rev-vdW-DF2 run on single-atom Si adsorbate on the Ir(111) facet finished: shortest bond from adsorbate Si to surface Ir = 2.36 Å
rev-vdW-DF2 run on Si-terminated IrSi(011) with adsorbed cyclo[C(CH2CH3)(SiH)CHCHCHCH] (axes b < a < c) finished: shortest bond from adsorbate Si to surface Ir = 2.35 Å, shortest bond from adsorbate C to surface Si = 1.93 Å, shortest bond from adsorbate C to surface Ir = 2.45 Å, longest C-C bond length within the adsorbate = 1.59 Å, C-Si bond length within the adsorbate = 1.95 Å, Si-H bond length within the adsorbate = 1.52 Å